Calculated properties

According to r2SCAN meta-GGA, Sr2CaZn2 (I4/mmm) has a cell volume per atom of 32.0 A^3/atom. At the r2SCAN+rVV10 level, CsSrSb (P4/nmm) shows a cell volume per atom of 47.2 A^3/atom. At the r2SCAN meta-GGA level, TiSi2O6 (C2/c) shows a cell volume per atom of 11.6 A^3/atom. At the r2SCAN+rVV10 level, GdGe16PTe30 (P1) shows a cell volume per atom of 32.9 A^3/atom.